DFT results

Q: What does LDA give for C<sub>6</sub>H<sub>4</sub>BClF<sub>3</sub>PO<sub>2</sub> in No. 15?
A: The mean electron mass is 6.20 m_e.

Q: What does PBEsol give for SrMgLa<sub>2</sub>O<sub>5</sub> in No. 71?
A: The calculated smallest direct gap is 3.010 eV.